r²SCAN ΔSCF on r²SCAN+rVV10 geometries predicts that a C atom (in CH3; bonded to 3 H, and to Si of the surface) of reacted AlMe2(OiPr) (split into C4H10AlClO (with Cl from the slab, with no bond to the surface) and CH3 (on Si)) on (2×1)-reconstructed Si(100) surface with each dimer atom capped by one Cl (adsorbate coverage of 0.85 per nm²) (remark: not checked against measurements; other products may be lower) has a C 1s BE shift from the gas-phase DMAI value for C with bonds to 3 H and Al of -0.29 eV, an initial-state part of the C 1s shift (relative to C bonded to 3 H and Al in gaseous AlMe2(OiPr)) of 1.80 eV and a final-state (screening) part of the C 1s shift (relative to C bonded to 3 H and Al in gaseous AlMe2(OiPr)) of -2.09 eV.
r²SCAN ΔSCF on r²SCAN+rVV10 geometries gives a C atom (bonded to 3 H and C) of intact adsorbed EtCOOH on bare Ru(0001) (coverage 0.99 per nm²) (remark: not checked against measurements; the hole is probably overscreened in this small cell) a binding-energy shift of the C 1s photoelectron peak, vacuum-referenced by adding the adsorbate-free surface's work function, relative to C attached to 3 H and one C in gas-phase propanoic acid of -0.40 eV and a final-state (screening) part of the C 1s shift (relative to C bonded to 3 H and C in gaseous EtCOOH, after adding the adsorbate-free surface's work function) of -1.41 eV.
PBEsol ΔSCF on r²SCAN+rVV10 geometries gives a C atom (in C4H13N2Si; bonded to 3 H and N; one of 4 alike) of the adsorbed product of the step O-H* + SiH(NMe2)3 → O-SiH(NMe2)2* + HNMe2 on α-cristobalite SiO2(101) with 4.9 single silanols per nm² (coverage 0.61 per nm²) (remark: not checked against measurements; the product may have lower forms) a C 1s core-level shift relative to C bonded to 3 H and N in gas-phase SiH(NMe2)3 of 0.06 eV.
RPBE ΔSCF on r²SCAN+rVV10 geometries predicts that a C atom (bonded to 2 H, O and C) of intact adsorbed EtOH on pristine molybdenum (110) substrate (adsorbate coverage of 0.89 per nm²) (remark: not checked against measurements) has a core-level C 1s binding-energy shift (relative to C bonded to 2 H, O and C in gaseous EtOH, after adding the adsorbate-free surface's work function) of -1.17 eV.
PBEsol ΔSCF on r²SCAN+rVV10 geometries gives a C atom (in C5H9O2; bonded to 2 O and C) of reacted tBuCOOH (split into C5H9O2 (on Hf) and H (on O)) on amorphous HfO₂ surface at a coverage of 6.7 OH per nm² (adsorbate coverage of 0.84 per nm²) (remark: not checked against measurements; one small patch, and a learned potential made the glass; other products may be lower; less sure, as electrons probably drifted into a level that the hole pulls down) a core-level C 1s binding-energy shift (relative to C bonded to 2 O and C in gaseous tBuCOOH) of -1.86 eV.